{"formula": "Cs10AsPS8Cl4", "sg": "Imm2", "xc": "HSEsol", "calculated band gap [eV]": 3.32}